Computed values

| Formula | Space group | System | Method | Result |
|---|---|---|---|---|
| Ba2YMn3O7 | Pmmm | - | r2SCAN | increase in the magnetic moments when the cell volume grows by 1% 0.40 % |
| Al2GeTe | I-42d | carriers: holes, per-atom: 0.1 | PBEsol | superconducting T$_{c}$ at 0.1 holes/atom 2.6 K; T$_{c}$ (anisotropic, 0.1 holes/atom) 2.6 K; λ at 0.1 holes/atom 0.62; ω$_{log}$ at 0.1 holes/atom 11.1 meV |